DFT-r2SCAN gives the (001) surface of HfZrTeSe3 (space group C2/m) an ionization energy of 5.49 eV.
DFT-r2SCAN predicts that the (100) surface of Rb2BrClF8 (space group Immm) has an ionization energy of 7.00 eV.
DFT-r2SCAN predicts that the (11-1) surface of Sr5Si2N6 (space group C2/c) has an ionization energy of 2.06 eV.
DFT-r2SCAN predicts that the (001) face of Tl2WO4 (space group #5) has an ionization energy of 5.73 eV.
DFT-r2SCAN predicts that the (021) surface of Ba2V2O7 (space group C2/m) has an ionization energy of 7.09 eV.
As measured, the (100) surface of MgO (Fm-3m) has an ionisation energy of 6.7 eV (rock-salt, (100) face). DFT-r2SCAN gives the (100) face of MgO (space group #225) an ionization energy of 5.44 eV.
DFT-r2SCAN predicts that the (11-20) face of In2GaN3 (space group #169) has an ionization energy of 5.37 eV.
DFT-r2SCAN gives the (10-14) face of CaSi(BO3)2 (space group #148) an ionization energy of 6.97 eV.
DFT-r2SCAN gives the (112) face of Lu2MgPtO6 (space group #14) an ionization energy of 5.82 eV.
r2SCAN+rVV10 gives the (0001) surface of CaSn2As2 (space group R-3m) an ionization energy of 3.77 eV.
r2SCAN+rVV10 predicts that the (100) face of Si2OTeF4 (space group #63) has an ionization energy of 6.68 eV.
DFT-r2SCAN gives the (0001) surface of SrBiSbO6 (space group P312) an ionization energy of 5.27 eV.
DFT-r2SCAN predicts that the (102) surface of InAl3N4 (space group I-42m) has an ionization energy of 5.52 eV.
DFT-r2SCAN predicts that the (011) surface of K4SnSe4 (space group Pnma) has an ionization energy of 4.28 eV.
DFT-r2SCAN gives the (110) face of lambda-Ta2O5 (space group #55) an ionization energy of 6.81 eV.
DFT-r2SCAN gives the (110) surface of Na3MnO4 (space group Pmn21) an ionization energy of 3.49 eV.